Computed values

Calculations on TiV₃Al₂ (#129) with DFT (r2SCAN) yield an average Bader volume of Ti of 12.1 Å³, an average Bader volume of V of 14.8 Å³ and an average Bader volume of Al of 16.9 Å³.

With r2SCAN+U, we obtain for Na₃Fe₂PdO₆ (#12) a minimum iron–oxygen bond distance d_min of 2.02 Å, a minimum palladium–oxygen bond distance d_min of 2.06 Å and a minimum sodium–oxygen bond distance d_min of 2.26 Å.

Calculations on TiSbTe₄ (#12) with r2SCAN+rVV10 yield an electronic density of states at the Fermi level N(EF) of 0.52 per eV per atom.

With hybrid DFT (HSE06), we obtain for ordered Ga₀.₅Al₀.₅Sb (#122) a calculated energy gap of 1.42 eV.

Calculations on Sr₂Zn₃Ga₅ (#72) with DFT (r2SCAN) yield a CIE 1976 lightness of 80, a CIE 1976 a* coordinate of 1, a CIE 1976 b* coordinate of 1 and a CIE 1976 a,b chroma of 1.

Calculations on K₃Li(SeO₄)₂ (#164) with r2SCAN shifted to the HSE06 gap yield a long-wavelength refractive index of 1.63, a high-frequency dielectric constant of 2.66, a RI at 589 nm of 1.65, an optical birefringence (λ → ∞) of 0.017, a birefringence (λ = 589 nm) of 0.018 and a V-number of 59.

With r2SCAN+rVV10, we obtain for C₁₆H₁₉NO₂S (#2) a C 2p orbital occupancy per atom of 2.9, a band center ε_2p − E_VBM of occupied C states of -4.47 eV, a H 1s orbital occupancy per atom of 0.6, a band center ε_1s − E_VBM of occupied H states of -5.05 eV, an O 2p orbital occupancy per atom of 4.8 and a band center ε_2p − E_VBM of occupied O states of -3.81 eV.

Calculations on KTlFe₂Br₈ (#2) with r2SCAN+U+rVV10 yield a Néel temperature TN of 29 K, a mean-field critical temperature of 39 K, a Weiss temperature of -26 K, a spin-wave bandwidth of 4.7 meV, a maximum magnon propagation speed of 2.5 km/s and a lowest magnon velocity of 1.6 km/s.

With hybrid DFT (HSE06), we obtain for ordered Hf₀.₂Ti₀.₈Se₂ (#164) a calculated Eg^dir of 0.63 eV and a calculated electronic band gap Eg with SOC included of 0.00 eV.

With DFT (r2SCAN), we obtain for CuRhS₂ (#11) a G of 28.2 GPa, a Young's modulus of 77.7 GPa, a Poisson ratio of 0.38, a ρ of 5.31 g cm⁻³, a bulk modulus of 101 GPa and an AU of 4.1.

With r2SCAN + SOC, we obtain for RbK₂ScV₂O₈ (#164) a spin-orbit-induced spin splitting in the valence band of 0.00 meV, a valence-band spin-splitting coefficient α of 0.00 eV Å, a conduction-band spin splitting of 0.00 meV and a k-linear conduction-band spin-splitting coefficient of 0.00 eV Å.

With DFT (r2SCAN), we obtain for ordered MgSe₀.₅S₀.₅ (#166) a hole effective mass in the ab plane of 0.59 m_0 and a mh* (∥ c) of 4.9 m_0.

With DFT (r2SCAN), we obtain for La₂RuCu (#225) an average Bader volume of La of 22.0 Å³, an average Bader volume of Ru of 27.5 Å³ and an average Bader volume of Cu of 20.6 Å³.

Calculations on AgSbS2 (P21/m) with r2SCAN+rVV10 shifted to the HSE06 gap yield a refractive index at 589 nm at 25° to the c axis of 3.47, a refractive index at 589 nm for light polarized at 33° to a of 4.27 and a refractive index along the b axis at 589 nm of 4.40.

Calculations on RhAl₇ (#225) with DFT (r2SCAN) yield an electric field gradient Vzz at Rh of 0.00 ×10²¹ V/m².

With DFT (r2SCAN), we obtain for NbFeRh₁₄ (#123) an electric field gradient Vzz at Nb of -1.95 ×10²¹ V/m², an EFG asymmetry parameter η at the Nb site of 0.00, an absolute value of the nuclear quadrupole coupling constant of niobium of 15.1 MHz, a highest nuclear quadrupole resonance frequency of niobium of 2.52 MHz, an electric field gradient Vzz at Fe of -0.71 ×10²¹ V/m² and an EFG asymmetry parameter η at the Fe site of 0.00.

Calculations on C₁₀H₁₀BrF₆N₂P (#14) with r2SCAN+rVV10 yield an electron effective mass for density of states calculations of 1.9 m_0, an effective DOS Nc (T = 300 K) of 6.7e+19 cm⁻³, an energy separation between the two lowest conduction bands of 0.08 eV, a hole effective mass of 1.9 m_0, a hole density-of-states effective mass of 8.2 m_0 and an effective density of states in the valence band at room temperature of 5.9e+20 cm⁻³.

Calculations on VTc₂O₈ (#12) with r2SCAN+rVV10 yield a calculated energy gap of 0.13 eV.

With DFT (r2SCAN), we obtain for Rb2PbU3O12 (R-3m) an energy spacing of the two uppermost valence bands of 0.04 eV.

Calculations on KPbRhO₄ (#74) with r2SCAN + SOC yield a spin-orbit-induced spin splitting in the valence band of 0.00 meV, a valence-band spin-splitting coefficient α of 0.00 eV Å, a conduction-band spin splitting of 0.00 meV and a k-linear conduction-band spin-splitting coefficient of 0.00 eV Å.

Calculations on FePd₄Au₅ (#12) with DFT (r2SCAN) yield a Fe 3d orbital occupancy per atom of 6.4, an occupied Fe 3d band center relative to the Fermi level of -3.84 eV, a Pd 4d orbital occupancy per atom of 9.4, an occupied Pd 4d band center relative to the Fermi level of -2.46 eV, an Au 5d orbital occupancy per atom of 9.7 and an occupied Au 5d band center relative to the Fermi level of -4.35 eV.

Calculations on La2Pt3AuGa4 (P-4m2) with DFT (r2SCAN) yield an intraband plasma frequency of 4.49 eV, a √⟨v_F²⟩ of 5.04 ×10⁵ m/s, a resistivity–mean free path product (ρλ) of 12.9 ×10⁻¹⁶ Ω m², a minimum plasma energy ħω_p of 2.94 eV, a largest intraband plasma frequency of 5.09 eV and a ρ0λ along the best axis of 10.1 ×10⁻¹⁶ Ω m².

Calculations on Sr₂ScGaTe₅ (#36) with r2SCAN+rVV10 yield a Sc 3d orbital occupancy per atom of 1.6, a band center ε_3d − E_VBM of occupied Sc states of -1.97 eV, a Ga 4s orbital occupancy per atom of 1.2, a band center ε_4s − E_VBM of occupied Ga states of -7.06 eV, a Ga 4p orbital occupancy per atom of 1.9 and a Te 5s orbital occupancy per atom of 1.8.

With r2SCAN+rVV10, we obtain for InGaTe3 (Cc) a Te 5s orbital occupancy per atom of 1.7, a band center ε_5s − E_VBM of occupied Te states of -11.04 eV, a Te 5p orbital occupancy per atom of 4.2 and a band center ε_5p − E_VBM of occupied Te states of -2.56 eV.

With r2SCAN+U, we obtain for Ag₂CuRhO₄ (#10) an electric field gradient Vzz at Cu of -16.5 ×10²¹ V/m², an EFG asymmetry parameter η at the Cu site of 0.18, an absolute value of the nuclear quadrupole coupling constant of copper of 87.5 MHz, a highest nuclear quadrupole resonance frequency of copper of 44.0 MHz, an electric field gradient Vzz at Rh of 8.21 ×10²¹ V/m² and an EFG asymmetry parameter η at the Rh site of 0.10.

With DFT (r2SCAN), we obtain for ScZrCoIr (#216) an Ir 5d orbital occupancy per atom of 8.0 and an occupied Ir 5d band center relative to the Fermi level of -3.38 eV.

Calculations on Na₂MnOsO₆ (#87) with r2SCAN+U yield an average Bader charge of Na of 0.90 e, an average Bader charge of Mn of 1.87 e, an average Bader charge of Os of 2.78 e and an average Bader charge of O of -1.07 e.

With DFT (r2SCAN), we obtain for cerussite (lead carbonate) (#62) an energy spacing of the two uppermost valence bands of 0.01 eV.

Calculations on ordered Ba₀.₅Sr₀.₅S (#160) with r2SCAN+rVV10 yield a calculated energy gap of 2.70 eV.

With DFT (r2SCAN), we obtain for AgZn₃Al (#8) an absorption cross section per unit volume of a small sphere in water from 400 to 700 nm of 8.3 μm²/μm³ and an absorption cross section per unit volume of a small sphere in water from 700 to 1350 nm of 1.6 μm²/μm³.

Calculations on Ca2Ag3Sn2 (C2/m) with DFT (r2SCAN) yield an electronic density of states at the Fermi level N(EF) of 0.25 per eV per atom.

Calculations on YAuSnS₃ (#63) with r2SCAN + SOC yield a spin-orbit-induced spin splitting in the valence band of 0.00 meV, a valence-band spin-splitting coefficient α of 0.00 eV Å, a conduction-band spin splitting of 0.00 meV and a k-linear conduction-band spin-splitting coefficient of 0.00 eV Å.